Simulation summary

When pyrite-type ZnF₂ is calculated with r2SCAN, the E_form is -2.56 eV atom⁻¹. In experiments on ZnF2 (P42/mnm), the formation enthalpy is -764.4 kJ/mol (298 K, fluorine bomb calorimetry). When RbYbCl₃ (rubidium ytterbium chloride) in P6₃/mmc is calculated with r²SCAN+rVV10, the E_form is -2.50 eV atom⁻¹. When Ba4 C1 N4 in Pnma is calculated with r2SCAN, the E_form is -0.77 eV atom⁻¹. We ran r2SCAN on LuPt₂Cu₃ intermetallic in R3m and found that its E_form is -0.59 eV atom⁻¹. We ran r2SCAN on EuZrF₇ (europium zirconium fluoride) in P2₁ and found that its E_form is -4.00 eV atom⁻¹. We ran r²SCAN+rVV10 on C4H4N8 in P21/c and found that its E_form is 0.36 eV atom⁻¹. When ZnGa2Te4 in P-42m is calculated with r²SCAN+rVV10, the E_form is -0.44 eV atom⁻¹. We ran r2SCAN on Li₂SrThF₈ (lithium strontium thorium fluoride) in I4̄ and found that its E_form is -3.98 eV atom⁻¹.